Simulation summary

r2SCAN+rVV10 run on wurtzite-structure Al₀.₇₅Sc₀.₂₅N with 6.25% cation-site occupancy by hafnium and 2.08% charge-compensating metal-site vacancies, (0001)-oriented film at +1% biaxial strain, single Al₃₂Sc₁₂Hf₃N₄₈ special quasirandom structure finished: Q_Bader(Al), mean = 2.49 e, Q_Bader(Sc), mean = 1.89 e, Q_Bader(Hf), mean = 2.36 e, Q_Bader(N), mean = -2.28 e
r2SCAN+rVV10 run on monoclinic (P21/c) ZrO2 with Al on 12.5% of the cation sites and compensating vacancies on 3.12% of the O sites, with the dopants filling adjacent cation planes in turn, normal to the polar phase's b axis, stress-free, Zr28Al4O62 cell (remark: the monoclinic phase is strongly distorted) finished: Q_Bader(Al), mean = 2.59 e, Q_Bader(Zr), mean = 2.68 e, Q_Bader(O), mean = -1.38 e
r2SCAN+rVV10 run on rs-AlN with 12.5 cation% Be and 12.5 cation% Si, 0 GPa, Al₃₆Be₆Si₆N₄₈ quasirandom supercell, single configuration finished: Q_Bader(Al), mean = 2.55 e, Q_Bader(Si), mean = 3.17 e, Q_Bader(Be), mean = 1.75 e, Q_Bader(N), mean = -2.52 e
r2SCAN+rVV10 run on wurtzite Al0.67Sc0.33N with Ca on 8.33% of the cation sites and O on 8.33% of the anion sites, stress-free, one quasi-random Al28Sc16Ca4N44O4 cell finished: Q_Bader(Al), mean = 2.49 e, Q_Bader(Sc), mean = 1.89 e, Q_Bader(Ca), mean = 1.46 e, Q_Bader(N), mean = -2.26 e, Q_Bader(O), mean = -1.55 e
r2SCAN+rVV10 run on AlN, layered hexagonal, buckling suppressed by constraint, Lu dopant on 8.33% of cation sites, Al₄₄Lu₄N₄₈ SQS supercell, one configuration, coherent with wurtzite (0001) at -1% biaxial strain finished: Q_Bader(Al), mean = 2.52 e, Q_Bader(Lu), mean = 1.89 e, Q_Bader(N), mean = -2.47 e
r2SCAN+rVV10 run on zinc blende AlN with Zn on 25% of the cation sites and Ti on 25% of the cation sites, stress-free, one quasi-random Al24Zn12Ti12N48 cell finished: Q_Bader(Al), mean = 2.49 e, Q_Bader(Ti), mean = 2.02 e, Q_Bader(Zn), mean = 1.09 e, Q_Bader(N), mean = -2.02 e
r2SCAN+rVV10 run on wurtzite AlN with Be on 18.8% of the cation sites and compensating vacancies on 6.25% of the N sites, stress-free, one quasi-random Al39Be9N45 cell finished: Q_Bader(Al), mean = 2.49 e, Q_Bader(Be), mean = 1.72 e, Q_Bader(N), mean = -2.51 e
r2SCAN+rVV10 run on Li-V co-doped h-BN-like AlN (4.17% Li, 4.17% V of cation sites), constrained to be planar, 0 GPa, Al₄₄Li₂V₂N₄₈ quasirandom supercell, single configuration finished: Q_Bader(Al), mean = 2.53 e, Q_Bader(Li), mean = 0.87 e, Q_Bader(V), mean = 2.04 e, Q_Bader(N), mean = -2.44 e
r2SCAN+rVV10 run on wurtzite Al0.67Sc0.33N with B on 2.08% of the cation sites, stress-free, one quasi-random Al31Sc16BN48 cell finished: Q_Bader(Al), mean = 2.49 e, Q_Bader(Sc), mean = 1.88 e, Q_Bader(B), mean = 2.24 e, Q_Bader(N), mean = -2.28 e
r2SCAN+rVV10 run on wurtzite-structure Al₀.₇₅Sc₀.₂₅N with 4.17% of its cation sites occupied by La, 0 GPa, Al₃₄Sc₁₂La₂N₄₈ quasirandom supercell, single configuration finished: Q_Bader(Al), mean = 2.49 e, Q_Bader(Sc), mean = 1.89 e, Q_Bader(La), mean = 1.80 e, Q_Bader(N), mean = -2.31 e
r2SCAN+rVV10 run on wurtzite AlN with Lu on 16.7% of the cation sites, stress-free, one quasi-random Al40Lu8N48 cell finished: Q_Bader(Al), mean = 2.49 e, Q_Bader(Lu), mean = 1.93 e, Q_Bader(N), mean = -2.40 e
r2SCAN+rVV10 run on monoclinic (P21/c) ZrO2 with Al on 6.25% of the cation sites and compensating vacancies on 1.56% of the O sites, clamped to the polar phase's (001) plane at +3% biaxial strain, in its own lowest orientation, one quasi-random Zr30Al2O63 cell finished: Q_Bader(Al), mean = 2.59 e, Q_Bader(Zr), mean = 2.68 e, Q_Bader(O), mean = -1.36 e
r2SCAN+rVV10 run on layered hexagonal (held flat) Al0.75Sc0.25N with Mg on 12.5% of the cation sites and compensating vacancies on 4.17% of the N sites, stress-free, one quasi-random Al30Sc12Mg6N46 cell finished: Q_Bader(Al), mean = 2.50 e, Q_Bader(Mg), mean = 1.69 e, Q_Bader(Sc), mean = 1.87 e, Q_Bader(N), mean = -2.34 e
r2SCAN+rVV10 run on monoclinic (P21/c) Hf0.5Zr0.5O2 with Al on 12.5% of the cation sites, Ce on 6.25% of the cation sites and compensating vacancies on 3.12% of the O sites, stress-free, one quasi-random Hf13Zr13Al4Ce2O62 cell finished: Q_Bader(Al), mean = 2.59 e, Q_Bader(Hf), mean = 2.71 e, Q_Bader(Zr), mean = 2.68 e, Q_Bader(Ce), mean = 2.39 e, Q_Bader(O), mean = -1.38 e
r2SCAN+rVV10 run on rs-AlN with 8.33 cation% Mg and 8.33 cation% Ti, 0 GPa, Al₄₀Mg₄Ti₄N₄₈ quasirandom supercell, single configuration finished: Q_Bader(Al), mean = 2.54 e, Q_Bader(Ti), mean = 2.11 e, Q_Bader(Mg), mean = 1.71 e, Q_Bader(N), mean = -2.44 e
r2SCAN+rVV10 run on cubic rocksalt (B1) Al₀.₈₃Sc₀.₁₇N with 8.33% indium substitution on the cation sublattice, 0 GPa, Al₃₆Sc₈In₄N₄₈ quasirandom supercell, single configuration finished: Q_Bader(Al), mean = 2.53 e, Q_Bader(Sc), mean = 1.90 e, Q_Bader(In), mean = 1.71 e, Q_Bader(N), mean = -2.35 e